{"compound": "CH₂OH adsorbed on CH₂CHCH₂-precovered Mo(321) with 2.7 CH₂CHCH₂ per nm²", "system": "cell cross-section 1.11 nm^2", "method": "rev-vdW-DF2", "d_min(C–Mo), adsorbate C to surface Mo [Å]": 2.25, "d_min(O–Mo), adsorbate O to surface Mo [Å]": 2.16, "internal C-H bond length of the adsorbate [Å]": 1.10, "internal C-O bond length of the adsorbate [Å]": 1.52, "internal O-H bond length of the adsorbate [Å]": 0.98}